Formula  System  Theory  Remark  EA [eV]
monoclinic PrAl3(BO3)4(11-1) surface  outermost layer 2 O, subsurface O, Al, O and B3O2, from the bulk band edges  HSE  4f levels left out  1.51